With PET-OMAD-S (machine-learned potential), we obtain for Cd1 P1 S1 Sc1 (space group R3m) a shear modulus (Hill average) of 9.76 GPa, a Young's modulus (Hill average) of 27.88 GPa, an elastic constant C11 of 77.86 GPa, an elastic constant C12 of 55.02 GPa, an elastic constant C13 of 54.37 GPa and an elastic constant C33 of 98.99 GPa.
With r2SCAN meta-GGA, we obtain for O3 Sc1 Y1 (space group Pnma) (uniaxially strained by -3% along [001]) a longest distance from Sc to its first shell of neighbours of 2.141 Å and a mean transverse strain of 0.952 %.